Simulation summary

Q: What does r2SCAN+U give for Ca2IrNiO6 in #14?
A: The gap slope with pressure is -3.3 meV/GPa, the calculated gap slope with log volume is 0.52 eV, the calculated least direct gap slope with log volume is 0.52 eV, the log moment slope with log volume is 0.27 and the hydrostatic bulk modulus is 156 GPa.

Task: estimate the r2SCAN result for RhY3Zn8 in #160.
Answer: elastic constant (C11) 148 GPa, elastic constant (C12) 62.9 GPa, elastic constant (C13) 57.5 GPa, elastic constant (C33) 95.1 GPa, elastic constant (C44) 45.3 GPa and elastic constant (C14) -2.8 GPa

Task: estimate the r2SCAN result for Au2Mg3Zn4 in #12.
Answer: nearest neighbours (Zn–Zn) 2.45 Å, nearest neighbours (Au–Zn) 2.59 Å and nearest neighbours (Mg–Au) 2.78 Å

Task: estimate the r2SCAN+rVV10 result for La2OScY in #123.
Answer: absorption of a small sphere in water (400 to 700 nm) 20 μm²/μm³ and absorption of a small sphere in water (700 to 1350 nm) 5.3 μm²/μm³

Task: estimate the r2SCAN result for BaGe2Ni3 in #12.
Answer: reflectance (450 nm) 41 %, reflectance (550 nm) 49 %, reflectance (633 nm) 53 % and reflectance (650 nm) 54 %

Task: estimate the r2SCAN result for Ba2LaAg5O6 in C2/m.
Answer: electrons per atom (filled shells, La 4f) 0.3, band centre from the valence band top (filled shells, La 4f) -1.28 eV, electrons per atom (filled shells, O 2p) 5.1 and band centre from the valence band top (filled shells, O 2p) -1.97 eV

Task: estimate the r2SCAN shifted to the HSE06 gap + SOC result for Bi3InS6 in #11.
Answer: refractive index at long wavelengths 3.33, electronic permittivity 11.1, refractive index at 589 nm 4.10, birefringence at long wavelengths 0.321, birefringence at 589 nm 0.565 and onset of direct absorption at 1 per μm 1.21 eV

Q: What does r2SCAN give for Mg2In3VS8 in R-3m?
A: The band centre from the valence band top (filled shells, S 3p) is -2.49 eV.

Q: What does r2SCAN+U give for Cl6PuRbSc in #163?
A: The magnetisation is 0.23 T.

Task: estimate the r2SCAN result for Ag4YZr in #123.
Answer: nearest neighbours (Ag–Ag) 2.93 Å, nearest neighbours (Zr–Ag) 2.93 Å and nearest neighbours (Y–Ag) 3.04 Å

Q: What does r2SCAN give for Ga4IrRh3Y2 in #115?
A: The resistivity times mean free path along worst axis is 24.0 ×10⁻¹⁶ Ω m².

Task: estimate the HSE06 result for AgBr8Cd2Cs3 in #164.
Answer: calculated band gap 3.27 eV

Task: estimate the r2SCAN result for Au4Al in I4/m (remark: metallic, and in good metals electrons carry most of the heat).
Answer: bulk over shear modulus 8.75, longitudinal sound speed 3.09 km/s, transverse sound speed 0.97 km/s, mean sound speed 1.11 km/s, Debye temperature 128 K and minimum lattice thermal conductivity 0.42 W/(m K)

Task: estimate the r2SCAN result for O4PuY in #123.
Answer: site moments (Pu) 2.92 μB and site moments (O) -0.06 μB

Task: estimate the r2SCAN result for PdPtSi2Y in #129.
Answer: volume 17.1 Å³ per atom

Q: What does r2SCAN give for Mg4Pt5Sn6 in #160?
A: The bulk modulus is 103 GPa.

Q: What does r2SCAN+rVV10 give for InGe6Se8 in R-3?
A: The electrons per atom (filled shells, In 5s) is 1.0, the band centre from the Fermi level (filled shells, In 5s) is -6.04 eV, the electrons per atom (filled shells, In 5p) is 1.6, the electrons per atom (filled shells, Ge 4s) is 1.7, the band centre from the Fermi level (filled shells, Ge 4s) is -7.09 eV and the electrons per atom (filled shells, Ge 4p) is 2.1.

Q: What does r2SCAN + SOC give for BiGeO6Sb in #163?
A: The valence spin splitting is 0.00 meV, the valence spin splitting coefficient α is 0.00 eV Å, the conduction spin splitting is 0.00 meV and the conduction spin splitting coefficient α is 0.00 eV Å.

Q: What does HSE06 give for Ir4Ge5 in P-4c2?
A: The calculated least direct gap is 0.49 eV, the calculated band gap with spin-orbit coupling is 0.41 eV and the calculated least direct gap with spin-orbit coupling is 0.46 eV.

Task: estimate the r2SCAN result for Ag2La3Rh2Si4 in #71.
Answer: interband ε2 (3 eV) 9.8 and interband ε2 (5 eV) 8.0

Task: estimate the r2SCAN result for C4H6AuClN2 in #2.
Answer: r2SCAN gap without the coupling 3.59 eV

Q: What does r2SCAN+rVV10 give for BaIn2Sb4Sr2 in #12?
A: The permittivity at 633 nm (ε1) is 10 and the permittivity at 633 nm (ε2) is 11.

Q: What does r2SCAN give for Al6GaTi2 in #12?
A: The resistivity times mean free path along worst axis is 33.6 ×10⁻¹⁶ Ω m².

Q: What does r2SCAN+rVV10 give for CNb2SeTe in #156?
A: The mean Bader basin volume (Nb) is 12.5 Å³, the mean Bader basin volume (C) is 12.4 Å³, the mean Bader basin volume (Te) is 29.4 Å³ and the mean Bader basin volume (Se) is 25.8 Å³.

Task: estimate the HSE06 result for MnNbO6Sr2 in #12.
Answer: calculated band gap 2.34 eV

Q: What does r2SCAN give for IrNi8Sc3 in #160?
A: The energy of formation is -0.41 eV per atom.

Task: estimate the r2SCAN result for Ga5HfRu6 in #65.
Answer: permittivity at 633 nm (ε1) 6.3 and permittivity at 633 nm (ε2) 9.3

Task: estimate the r2SCAN result for GePt3Sn4Sr2 in #115.
Answer: resistivity times mean free path along worst axis 49.2 ×10⁻¹⁶ Ω m²

Task: estimate the r2SCAN result for InNi2Y2 in #127.
Answer: mean Bader charge (Y) 1.56 e, mean Bader charge (Ni) -1.18 e and mean Bader charge (In) -0.77 e

Q: What does r2SCAN give for CuLa2Mg in #123?
A: The absorption of a small sphere in water (400 to 700 nm) is 22 μm²/μm³ and the absorption of a small sphere in water (700 to 1350 nm) is 5.7 μm²/μm³.

Q: What does r2SCAN+rVV10 give for 121Sb Mössbauer spectroscopy of La5Sb2 in #15?
A: The isomer shift against InSb (Sb) is 1.31 mm/s, the quadrupole coupling (Sb) is -3.15 mm/s, the field gradient Vzz (Sb) is 7.19 ×10²¹ V/m² and the field gradient's asymmetry (Sb) is 0.61.

Task: estimate the r2SCAN result for Ga3Ir4MnY2 in #115.
Answer: electrons per atom (filled shells, Y 4d) 1.8, band centre from the Fermi level (filled shells, Y 4d) -2.86 eV, electrons per atom (filled shells, Mn 3d) 5.5, band centre from the Fermi level (filled shells, Mn 3d) -3.01 eV, electrons per atom (filled shells, Ir 5d) 8.1 and band centre from the Fermi level (filled shells, Ir 5d) -2.71 eV